Computed values

We ran DFT-r2SCAN on hexagonal Bi (P63/mmc) and found that its average DOS within approximately ±0.2 eV of the Fermi level is 0.578 states/eV per atom and its average electron speed at the Fermi level is 13.13 10⁵ m/s.